Simulation summary

Task: estimate the r2SCAN ΔSCF result for a metal with a share of the trapped electrons at interstitial H (charge -1; with two electrons trapped on metals) in amorphous phase of InGaZnO4 (3 K/ps quench) (remark: not checked against measurements; a learned potential made the glass; without the cell's charged background, about 0.2 eV higher per unit of positive charge; some sites may ionize in a larger cell; most sites include a lasting rearrangement of the glass; most sites are probably less stable than at charge +1).
Answer: core-level Ga 2p binding-energy shift (relative to its element's mean in the defect-free film, mean over 10 sites where that is Ga) -0.44 eV, core-level Ga 2p binding-energy shift (relative to its element's mean in the defect-free film, lowest of 10 sites where that is Ga) -1.09 eV, core-level Ga 2p binding-energy shift (relative to its element's mean in the defect-free film, highest of 10 sites where that is Ga) -0.07 eV, core-level Zn 2p binding-energy shift (relative to its element's mean in the defect-free film, mean over 5 sites where that is Zn) 0.01 eV, core-level Zn 2p binding-energy shift (relative to its element's mean in the defect-free film, lowest of 5 sites where that is Zn) -0.18 eV and core-level Zn 2p binding-energy shift (relative to its element's mean in the defect-free film, highest of 5 sites where that is Zn) 0.12 eV